When GaCuGeSiAs4 [No. 82] (temperature: 300) is calculated with HSE06, the lattice thermal cond. κ_latt ∥ c (T = 300 K, HSE06, Boltzmann eq.) is 21.86 W m⁻¹ K⁻¹. We ran HSE06 on Be7O6S [No. 146] (temperature: 300) and found that its lattice thermal cond. κ_latt ∥ c (T = 300 K, HSE06, Boltzmann eq.) is 69.76 W m⁻¹ K⁻¹. We ran HSE06 on Al4CON2 [No. 121] (temperature: 300) and found that its lattice thermal cond. κ_latt ∥ c (T = 300 K, HSE06, Boltzmann eq.) is 87.16 W m⁻¹ K⁻¹. When Cs4Sr4As3O12B [No. 146] (temperature: 300) is calculated with HSE06, the lattice thermal cond. κ_latt ∥ c (T = 300 K, HSE06, Boltzmann eq.) is 0.48 W m⁻¹ K⁻¹. When Sn5GeSi2 [No. 82] (temperature: 300) is calculated with HSE06, the lattice thermal cond. κ_latt ∥ c (T = 300 K, HSE06, Boltzmann eq.) is 25.00 W m⁻¹ K⁻¹. When W3Zn2O8 [No. 186] (temperature: 300) is calculated with HSE06, the lattice thermal cond. κ_latt ∥ c (T = 300 K, HSE06, Boltzmann eq.) is 6.53 W m⁻¹ K⁻¹. When anatase hafnium dioxide (temperature: 300, grain: 20) is calculated with HSE06, the lattice thermal cond. κ_latt ∥ c (T = 300 K, HSE06, Boltzmann eq.) is 10.23 W m⁻¹ K⁻¹. When HfO2 (phase not stated) is measured, the thermal conductivity is 1.73 W/(m K) (ceramic, density 9.0 g/cm3). When PtMgO3 [No. 148] (temperature: 300) is calculated with HSE06, the lattice thermal cond. κ_latt ∥ c (T = 300 K, HSE06, Boltzmann eq.) is 13.36 W m⁻¹ K⁻¹. When CaAs2O6 [No. 162] (temperature: 300) is calculated with HSE06, the lattice thermal cond. κ_latt ∥ c (T = 300 K, HSE06, Boltzmann eq.) is 7.50 W m⁻¹ K⁻¹. When half-Heusler SnIrTa (temperature: 300) is calculated with HSE06, the lattice thermal cond. κ_latt ∥ c (T = 300 K, HSE06, Boltzmann eq.) is 23.31 W m⁻¹ K⁻¹. We ran HSE06 on CaB2O4 [Pbcn] (temperature: 300) and found that its lattice thermal cond. κ_latt ∥ c (T = 300 K, HSE06, Boltzmann eq.) is 1.98 W m⁻¹ K⁻¹. When Li3Ti4NbO12 [R3] (temperature: 300) is calculated with HSE06, the lattice thermal cond. κ_latt ∥ c (T = 300 K, HSE06, Boltzmann eq.) is 2.01 W m⁻¹ K⁻¹. We ran HSE06 on Be2SeS [No. 122] (temperature: 300) and found that its lattice thermal cond. κ_latt ∥ c (T = 300 K, HSE06, Boltzmann eq.) is 65.07 W m⁻¹ K⁻¹. We ran HSE06 on ZnO [F-43m] (temperature: 300, grain: 1000) and found that its lattice thermal cond. κ_latt ∥ c (T = 300 K, HSE06, Boltzmann eq.) is 59.81 W m⁻¹ K⁻¹. As measured, ZnO (P63mc) has a thermal conductivity of 54 W/(m K) (single crystal, along c, 300 K). We ran HSE06 on Zr2CoCuSn2 [P-4m2] (temperature: 300) and found that its lattice thermal cond. κ_latt ∥ c (T = 300 K, HSE06, Boltzmann eq.) is 10.30 W m⁻¹ K⁻¹. When PtPdAg2S4 [No. 12] (temperature: 300) is calculated with HSE06, the lattice thermal cond. κ_latt ∥ c (T = 300 K, HSE06, Boltzmann eq.) is 8.40 W m⁻¹ K⁻¹.